First-principles data

1. interstitial H near the interface of SiO2 on Si(001) under 1.5% biaxial compression, d = 5.7 Å from interface 1 into a-SiO₂, bonding: 1 O (q = +1), 1 Si (q = -1): DFT-r2SCAN (remark: one site in one model; the same calculation in HSE06 missed its lab check) effective correlation energy U_eff at charge state 0 -1.19 eV
2. amorphous Ta₂O₅ with 4.7 OH/nm², reaction BuPO3H2 → O2P(OH)Bu* + H* (by O-H scission; BuPO3H2 = butylphosphonic acid), supercell area of 1.27 nm²: r2SCAN+rVV10 (remark: one patch of a glass that a learned potential made; the slab has a lower form) partial charge of the reacting Ta atom at the transition state from Bader analysis 3.07 e, partial charge of the reacting H atom at the transition state from Bader analysis 0.66 e
3. RhSi [Pnma], (102) surface, outer planes as cut: Si/Rh/Rh/Si at depths of 0.0/0.6/1.1/1.7 Å, axes: 5.6 × 3.1 × 6.4 Å: r2SCAN+rVV10//rev-vdW-DF2 (remark: not checked against measurements) vacuum work function 4.80 eV
4. bare α-Al2O3(0001), reaction Al(HCOO)2* + HCOOH(g) → Al(HCOO)3* + H* (on O) at a top Al atom (originally bonded to 3 O), 1.37 nm² cell: RPBE//r2SCAN+rVV10 (remark: not checked against measurements) ligand uptake energy (negative = exothermic) -1.44 eV
5. gaseous Al2(NEt2)2H4 in the saturated vapor over solid Al2(NEt2)2H4, molecular crystal, space group P21/c, Z = 2 in the primitive cell: r2SCAN+rVV10//rev-vdW-DF2 (remark: the same calculation in rev-vdW-DF2 missed its lab check on differences between like compounds; melting and decomposition are ignored; a very soft mode may overstate the entropy and pressure) molar fraction at a saturation vapour pressure of 1 Torr 1
6. β-Si3N4(0001) with 6.0 NH2 and 6.0 NH per nm², Zn atom (bonded to 2 C, and to N of the surface) of intact adsorbed ZnMe2, coverage 0.67 per nm²: HSE06 ΔSCF on r2SCAN+rVV10 geometries (remark: its lab check passed, but had no case like this; its calibration, in a metal, may not carry over) Zn 2p3/2 binding energy (referenced to the vacuum level of the adsorbate-free surface, calibrated to one measured line) 1025.48 eV
7. bixbyite In₂O₃, iron at the indium position (Fe(In)), charge +1, spin 2, on the In site with 6 O at a mean 2.19 Å, about C2 symmetry, nucleus: O with 3 In at 2.14 to 2.22 Å and 1 Fe at 2.15 Å, 2.15 Å from the atom with the most spin, mean of 2 alike: PBEsol on HSE06 geometries isotropic ¹⁷O HFCC -15.1 MHz, ¹⁷O dipolar hyperfine coupling T (A∥ = a_iso + 2T) -4.87 MHz, nuclear quadrupole coupling constant of ¹⁷O 2.03 MHz, spin density integrated over the atom's Voronoi cell 0.153 electrons
8. bare W(110), reaction MoOCl4 → MoOCl3* + Cl* at a full inhibitor layer of aniline (bound by aniline → C6H6N* + ½ H2; 2.0 per nm²), 1.48 nm² cell: rev-vdW-DF2//r2SCAN+rVV10 (remark: not checked against measurements) apparent barrier (transition state vs. separated reactants) -4.48 eV, reaction barrier from the adsorbed state 0.58 eV, reaction energy with the products still adsorbed, referenced to the separated reactants -4.78 eV
9. otherwise H-saturated Si(001)(2×1), reaction BCl3(g) → BCl2* + Cl* (dissociative adsorption) at neighbouring atoms of two dimers in one row (bare Si and bare Si), surface supercell of 2.36 nm²: r2SCAN+rVV10 d(B-Si) of the new bond, product 2.00 angstrom, d(Cl-Si) of the new bond, product 2.08 angstrom
10. cleavage of the Si–O bond in Si(CH₃)₃-OH, a molecular model of low-k organosilicate glass, by the HF₂⁻ ion in water, 3 extra explicit H2O, [etchant] = 1 M, direct route, no adduct: ωB97M-V/SMD//B3LYP-D4 (remark: this method missed its lab check) largest free energy barrier at 25 °C measured from the reactants or any preceding minimum 77.4 kJ/mol, base-10 logarithm of the per-bond Eyring rate in s⁻¹ at 25 °C and an etchant concentration of 1 mol L⁻¹ -0.8, decimal logarithm of the second-order Eyring rate coefficient per bond in dm³ mol⁻¹ s⁻¹ at 25 °C and infinite dilution -0.8
11. sulfur-substituted Zn₀.₆₇Mg₀.₃₃O in the wurtzite structure at an anion-site concentration of 2.08%, cell and ions relaxed to zero stress, one Zn₃₂Mg₁₆O₄₇S SQS cell, single ferroelectric domain: DFT-r2SCAN (remark: not checked against measurements) C11 203 GPa, C12 117 GPa, C13 103 GPa, C33 193 GPa, C44 43 GPa
12. Mo(CH₃)F₅/Mo(111): rev-vdW-DF2 net QTAIM charge on the adsorbate -2.05 e, change in work function due to adsorption of one adsorbate per 1.2 nm² 0.44 eV, ω_max of the adsorbate (harmonic) 3052 1/cm
13. reactant complex of the gas-phase abstraction Ti(N(CH3)2)3Cp + H → Ti(CH3NCH2)(N(CH3)2)2Cp + H2, doublet spin state: r2SCAN-D4//ωB97X-D3(BJ) (remark: not checked against measurements) H(298 K) − ΣH(free reactants, 298 K) -1.6 kJ/mol
14. amorphous InGaZnO4 of low density (5.53 g/cm³), Ga atom (bonded to 5 O at 1.84 to 2.27 Å), defect-free, quenched sample 1: HSE06 on r2SCAN geometries (remark: such values missed their lab check; a learned potential made the glass) nuclear quadrupole coupling constant C_Q of ⁷¹Ga -21.6 MHz
15. Cu [Fm-3m], Mo on Cu's site at the top of the slip by 1/6[11-2] on (111): DFT-r2SCAN Bader charge of Mo at the site nearest the fault plane 0.57 e, nearest-neighbor distance of Mo on the site nearest the fault plane 2.524 angstrom, Bader charge on Mo in the bulk-like region far from the fault 0.56 e, shortest interatomic distance to Mo at a site far from the fault 2.568 angstrom, relaxation volume far from the fault 5.6 Å³
16. MeCHO adsorbed on bare TiN(100), molecular adsorption, coverage 0.86 nm⁻²: rev-vdW-DF2 (remark: the same calculation in r2SCAN+rVV10 missed its lab check) electronic adsorption energy ΔE_ads, exothermic negative -1.05 eV